compound	case	theory	remark	result
the aqueous cleavage of the Si-O bond of SiF3-OSi(OH)3 (a cluster model of SiO2) by F⁻	3 further explicit waters, etchant at 1 mol/L, an alternative to the lowest path found, associative path	PBE0-D3(BJ)/SMD//B3LYP-D4	this method missed its lab check; rough, as a constrained structure stands in for a saddle	maximum Gibbs energy rise from the reactants or any minimum to a later transition state at 25 °C 54.2 kJ mol⁻¹
gas-phase protolysis Ni(acac)2 + N2H4 → Ni(NH2NH)(acac) + Hacac	Hacac: acetylacetone (enol), acac: acetylacetonate	ωB97X-D3(BJ)	-	r(H–O) for the bond formed in the second product 1.01 angstrom; Mayer bond order between the newly bonded H and O atoms in the second product 0.86
BuSH adsorbed on bare θ-TaN(0001), ending in Ta	coverage 1.12 per nm², reacted: split into C4H8 (on Ta), S (on Ta) and 2 × H (on Ta), 1 S-C, 1 C-H and 1 S-H bonds opened	vdW-DF2	the same calculation in r2SCAN+rVV10 missed its lab check; the surface is metastable, as it has a lower form; other products may be lower	reactive adsorption energy from the gas (negative if exothermic) -4.79 eV
a-Al2O3 (7.2 OH/nm²)	reaction Mo(MeCp)(CO)2(NO) → Mo(MeCp)(CO)(NO)* + CO (Mo(MeCp)(CO)2(NO) = dicarbonyl(methylcyclopentadienyl)(nitrosyl)molybdenum), 1.11 nm² cell	optB88-vdW//r²SCAN+rVV10	not checked against measurements; one patch of a glass that a learned potential made; the slab has a lower form	ΔE_r for forming the adsorbed products from the non-interacting reactants -0.34 eV; reaction energy including product desorption, relative to the separated reactants -0.09 eV; energy of desorption of the volatile product 0.25 eV
a-InGaZnO4 model prepared by cooling at 3 K/ps	In atom (with a share of the trapped electrons; neighbours O at 2.12, 2.19, 2.20, 2.28 and 2.28 Å; nearest metal In at 2.96 Å; 2.07 Å from the defect) at an O vacancy holding one H (charge -1; as H on metal; the missing O was bonded to 3 In; nearest metals In at 1.6 Å, In at 2.1 Å, In at 2.2 Å, Ga at 2.9 Å and Ga at 3.5 Å)	HSE06 on r²SCAN geometries	such values missed their lab check, which had only other elements; a learned potential made the glass; metals trap two of the electrons, and in HSE06 such forms are almost never as stable as charge +1	C_Q(¹¹⁵In) 140 MHz; EFG asymmetry parameter η 0.38
interstitial O2 molecule in amorphous In-Ga-Zn oxide (In:Ga:Zn = 2:1:1)	at a site beside a void where it rests at charge 0 as a triplet O2 molecule, with O bonded to no metal, and O bonded to Zn at 2.38 Å, In at 2.63 Å	HSE06	a learned potential made the glass; not checked against measurements, and a related check on crystals missed; one site in one model	effective two-electron correlation energy (U_eff) -0.25 eV
a shorted capacitor of polar (Pca21) Hf0.5Zr0.5O2 (001) between Ti-ended TiN(111) electrodes	8 cation planes thick, ordered alloy, rock-salt TiN strained to fit the film, abrupt single-domain model, polarization counted from cubic fluorite, with 1/2 N added for each outermost cation at its top interface, at the top electrode	LDA on r²SCAN+rVV10 geometries	the same calculation in r2SCAN+rVV10 missed its lab check; a band edge is near the Fermi level in r2SCAN+rVV10, so carriers may spill into the film; includes any change in the interface's bonding	change in electron barrier height on polarisation reversal (pointing away from the electrode minus towards it) 0.67 eV
bare W(110) versus β-Si3N4(0001) with 6.0 OH and 6.0 NH per nm²	initial uptake of tetrakis(dimethylamido)hafnium after the inhibitor (dimethylamino)trimethylsilane (100 Pa; a full layer wherever it stays), precursor at 10 Pa	transition-state theory on rev-vdW-DF2//r²SCAN+rVV10 (no better than guessing on published processes)	this method missed its lab check on sticking probabilities; first steps on ideal surfaces, not a film's selectivity; the slab has a lower form; this approach missed its lab check on selectivity; uptake on W(110) may be too high; uptake on hydroxylated Si3N4 is rough	log₁₀(r(W(110))/r(hydroxylated Si3N4)), T = 150 °C 4.0; log₁₀(r(W(110))/r(hydroxylated Si3N4)), T = 250 °C 2.5; log₁₀(r(W(110))/r(hydroxylated Si3N4)), T = 350 °C 1.4
Si dangling bond (backed by three Si) with added OH near the interface of HfO2 on Si(001)	0.7 Å into the Si from interface 2, the lower (001) face of Si against HfO2	HSE06	one site in one model; the site was built around H, so may be tight; a lower structure may be missing; the passivant also bonds to other atoms; a nearby site is lower; a lower state of another sort isn't counted; not checked against measurements	dissociation energy into the defect plus a free OH radical (positive if bound), charge 0 conserved 5.51 eV; binding energy (positive if bound) relative to a free OH radical (Fermi level at the VBM of Si) 5.51 eV; binding energy (positive if bound) relative to a free OH radical (Fermi level at mid-gap of Si) 5.00 eV; binding energy (positive if bound) relative to a free OH radical (Fermi level at the CBM of Si) 4.44 eV
Si(100)-(2×1):H with H–Si–Si–H dimers	N atom (in C2H6N; bonded to 2 C, and to Si of the surface) of reacted Sn(NMe2)4 (split into C6H18N3Sn (on Si) and C2H6N (on Si)), coverage 0.85 per nm²	HSE06 ΔSCF on r²SCAN+rVV10 geometries	its lab check passed, but had no case like this; other products may be lower	N 1s core-level binding energy (CLBE, from the surface's pre-adsorption vacuum level, aligned to one measured peak) 402.79 eV
chlorinated monoclinic HfO2(-111) surface at a Cl coverage of 9.2 nm⁻²	ligand transfer Cl* + HCOOH → HCOO* + HCl, which hands HCOO to a top Hf atom (originally bonded to 4 O and 3 Cl), 1.31 nm² cell	HSE06-D3(BJ)//r²SCAN+rVV10	r2SCAN+rVV10 missed its lab check on barriers; a lower path may exist; includes the strain of a crowded layer	intrinsic activation energy (relative to the adsorbed reactant) 1.23 eV; ΔE_TS (relative to the separated reactants) 0.77 eV
reaction RuCp2* + O* → Ru(cyclo[CCHCHCHCH])(Cp)* + OH* on Ru(10-11)	-	rev-vdW-DF2	this method puts whole depositions too far uphill	Δ_rE for separately adsorbed species -2.41 eV